Calculated properties

r²SCAN+rVV10 gives the (100) surface of GeSiS4 (I-4) (slab: large) a ΔE$_{ads}$(CO) with the XC functional of this run of -0.89 eV.

r²SCAN+rVV10 gives the (1 0 $\bar{1}$) surface plane of RbCdBr$_3$ (rubidium cadmium bromide) (C2/c) a ΔE$_{ads}$(CO) with the XC functional of this run of -0.228 eV.

r²SCAN+rVV10 predicts that Br4 Gd1 Na1 (0 1 0) (P2/c) has a ΔE$_{ads}$(CO) with the XC functional of this run of -0.322 eV and a CO bond length after adsorption of 1.123 Å.